{"formula": "calcium copper phosphide CaCu₄P₂", "sg": "R-3m", "case": "compare: structure", "xc": "PBE against the same structure", "PBE energy relative to the lower-energy structure reported in the trial [meV/atom]": 42}